First-principles data

Ru (P6_3/mmc, No. 194), interstitial N paired with Cu substituting for Ru, 96-site supercell, 2.02 Å apart, sharing 2 host neighbours, N beside 5 Ru by r2SCAN => V_rel(pair) − ΣV_rel(isolated defects) -0.5 Å³, largest shift in position of any host atom 0.11 angstrom, Cu Bader charge 0.22 e, minimum Cu-Ru distance 2.55 angstrom, Cu off-site displacement 0.14 angstrom, N Bader charge -1.09 e
Cu (Fm-3m, No. 225), pair of Mg atoms, each substituting for Cu,, 108-site supercell, 4.39 Å apart, on lattice sites 4.37 Å apart, sharing 2 host neighbours by r2SCAN => V_rel(pair) − ΣV_rel(isolated defects) 1.0 Å³, largest shift in position of any host atom 0.07 angstrom, Mg Bader charge 1.53 e, minimum Mg-Cu distance 2.57 angstrom, Mg off-site displacement 0.01 angstrom